Calculated properties

| Compound | Case | Theory | Remark | Net Al growth per cycle (400 °C) [atoms/nm²] | Net Ni growth per cycle (400 °C) [atoms/nm²] |
|---|---|---|---|---|---|
| thermal ALD of Ni2Al3 on Al-terminated Ni2Al3(10-11) from Ni(EtCp)2, then Al(N(CH3)2)3, then H2 | doses: 10 Pa for 2 s then 100 Pa for 10 s then 100 Pa for 10 s, with 5 s purges | a mean-field microkinetic model on rev-vdW-DF2 (worse than guessing on published processes) | this model missed its lab check; the model has no sink for the precursor's carbon, so any that stays limits growth; saturation is unsure, as dense layers rebuild the surface; the cycles deposit an excess of the co-reactant's metal, with solid C favoured; not yet steady | 3.7 | 0.00 |